Formula & Symmetry & Case & Method & Result \\
\hline
RbBrF$_2$ & R$\bar{3}$m & (0001) in-plane biaxial strain of -1.5% & DFT-r2SCAN & theoretical bandgap energy 3.3 eV \\
ScIrGa$_2$ & Cmcm & -1.5% axial strain in the [010] direction & DFT-r2SCAN & wavenumber of the lowest-lying optical phonon at the Brillouin zone centre (negative if imaginary) 73.05 cm^-1 \\